With GGA-PBEsol, we obtain for the (010) surface of Hf3Mo2Pd [Cmmm] (6.9 Å film) a work function Φ of 4.57 eV.
Calculations on ordered AlP0.2As0.8 [Imm2, #44] with PET-MAD-S 1.6 (machine-learned potential) yield a Hill-averaged shear modulus GH of 41.34 GPa, a modulus of elasticity (Hill average) of 103.6 GPa, a ν_VRH of 0.253, a HV (empirical estimate) of 6.242 GPa, a longitudinal wave velocity of the polycrystalline aggregate of 6.024 km/s and a shear sound speed (polycrystalline) of 3.463 km/s.
Calculations on the (1 0 0) surface plane of Hf2Nb3TiC6 [C2/m, #12] (14.3 Å film) with GGA-PBEsol yield a work function Φ of 3.65 eV.
With r²SCAN+D3(BJ)+SOC, we obtain for Mo(V) (q = 0) (8-fold site) in V6Mo5Ir [Immm, #71] (24-atom cell) an average DOS within approximately ±0.4 eV of the Fermi level of 0.544 states/eV per atom.
With r²SCAN+rVV10, we obtain for Ga4B2P4SbAs [C222] (remark: doubtful: it includes the strain energy of another functional's geometry) a heat of formation of -0.13 eV/atom.
Calculations on the (11-20) surface plane of AuInBi [P63mc, #186] (4.5 Å film) with GGA-PBEsol yield a work function Φ of 4.16 eV.
With HSE06, we obtain for the (0 0 1) surface plane of Hf3Nb2C3N2 [I4/mmm, #139] (11.3 Å film) a work function Φ of 3.50 eV.
With PET-OMat-S (machine-learned potential), we obtain for the (100) surface of FeCo2Pt [I-4m2] (3.6 Å film) a γ_surf of 2.23 J/m².